PBEsol gives HfZnN2(11-20) (P3m1) (6.5 Å film) an electron affinity of 2.35 eV.